| Compound | Symmetry | Case | Theory | Remark | ΔE_sub [eV] |
|---|---|---|---|---|---|
| RuNi4Si10 | C2/m | Pd substituting for Ni (site 2 of 2), 1 in 12 | r²SCAN | - | 0.7 |
| monoclinic Pd2Ag5 | #12 | Pb_Ag center (site 1 of 3), 1 out of 20 | r²SCAN | - | 0.1 |
| monoclinic LaCu2Bi2S2O4 | #12 | B_S center, 1 out of 8 | r2SCAN+D3(BJ)-ATM | - | 2.6 |
| cubic Sc4Ir7Ge6 | #229 | Zn_Ge center, 1 out of 12 | HSE06 | - | 1.2 |
| chalcopyrite CuInSe2 | - | Na_In center, 1 out of 8 | r²SCAN | - | 0.3 |
| tetragonal MgTl2SnS4 | #121 | Ge_Sn center, 1 out of 4 | HSE06 | - | 0.0 |
| monoclinic Hf3TiC4 | #12 | Mg_Ti center, 1 out of 6 | r²SCAN | - | 4.5 |
| monoclinic KCu3Se2 | #12 | Ni_Cu center (9-fold site), 1 out of 18 | r²SCAN | - | 0.5 |
| tetragonal MgPt5Ga | #123 | In_Ga center, 1 out of 4 | optB88-vdW | doubtful: it includes the strain energy of another functional's geometry | 0.9 |
| Y4In2O | P21/m | C substituting for O, 1 in 4 | SevenNet-l3i5 (machine-learned potential) | - | 5.5 |
| trigonal Pb2SnS2Se | #164 | Sb_Se center, 1 out of 4 | PBEsol | doubtful | 1.7 |
| monoclinic Al2SnWO8 | #8 | Bi_Sn center, 1 out of 4 | optB88-vdW | doubtful: it includes the strain energy of another functional's geometry | 2.8 |
| 6R-TaSe2 | - | Na_Ta center (site 1 of 2), 1 out of 8 | HSE06 | doubtful: it includes the strain energy of another functional's geometry | 2.3 |
| Pb4SSe2Te | R3m | Na substituting for Pb (next to 3 Se and 3 Te), 1 in 16 | PBEsol | - | -0.4 |
| Ta2AlC MAX phase | #194 | Ir_Ta center, 1 out of 16 | LDA | doubtful: it includes the strain energy of another functional's geometry | 2.1 |
| trigonal Sc3ZrGe2C2 | #156 | Ti_Zr center, 1 out of 4 | SG4 | - | 0.1 |
| trigonal SrRh2P2 | #154 | Ru_Rh center (site 2 of 2), 1 out of 12 | r2SCAN+rVV10 | - | 0.5 |
| hexagonal NbAu2 | #191 | Ge_Au center, 1 out of 18 | r²SCAN | - | 1.0 |
| tetragonal RuAl2 | #139 | Nb_Al center, 1 out of 18 | r²SCAN | - | 1.8 |
| monoclinic SnGe3O8 | #5 | B_Ge center (site 2 of 2), 1 out of 6 | PBEsol | - | 0.4 |
| monoclinic LaAg8Cu4 | #12 | Au_Ag center (14-fold site), 1 out of 16 | rMS-RPBEl | doubtful: it includes the strain energy of another functional's geometry | -0.4 |
| tetragonal CaMg5Sc4 | #123 | La_Sc center (next to 8 Mg and 6 Sc), 1 out of 16 | rev-vdW-DF2 | doubtful: it includes the strain energy of another functional's geometry | 0.0 |
| kesterite Cu2ZnGeS4 | - | P_Zn center, 1 out of 5 | LDA | doubtful: it includes the strain energy of another functional's geometry | 3.7 |
| monoclinic Cu2HgSnSSe3 | #8 | Bi_Se center (site 1 of 2), 1 out of 12 | vdW-DF3-opt1 | doubtful: it includes the strain energy of another functional's geometry | 1.1 |